{"compound": "Al-terminated Al3Ta(110) with subsurface interstitial S", "system": "areal sulfur concentration 1.4 nm⁻², lowest-energy configuration with the atom 2.15–5 Å below the surface", "method": "r2SCAN+rVV10 on rescaled rev-vdW-DF2 geometries", "remark": "the same calculation in rev-vdW-DF2 missed its lab check on pure metals; metastable, as a structure with a displaced host atom lies over 1 eV lower", "absorption energy (S referenced to gas-phase H2S − H2, negative = exothermic) [eV]": 3.97, "energy relative to the S adatom [eV]": 5.90}
{"compound": "subsurface Si_i in Ru(10-11)", "system": "areal silicon concentration 1.5 nm⁻², lowest-energy configuration with the atom 2.15–4.3 Å below the surface", "method": "BEEF-vdW on rescaled rev-vdW-DF2 geometries", "remark": "the same calculation in rev-vdW-DF2 missed its lab check on pure metals; metastable, as a structure with a displaced host atom lies over 1 eV lower", "absorption energy (Si taken from solid Si, negative if exothermic) [eV]": 3.85, "energy relative to the Si adatom [eV]": 5.51}